Computed values

Crystal; Symmetry; Case; Functional; Result
GaAlN2; R3m; (11-20) surface, 7.8 Å film; HSE06@PBE; calculated bandgap 3.20 eV
In2GaAl3As6; C2/m, no. 12; -; DFT (LDA); near-Fermi-level density of states (DOS, window half-width ≈ 0.4 eV) 0.375 states/eV per atom
CuTe2Cl; P21/c; sheet, 2 layers; DFT (LDA); electron affinity χ 4.70 eV
InP; -; (110)-oriented film, about 8 Å thick, with Sb for the outermost P; HSE03; calculated bandgap 0.89 eV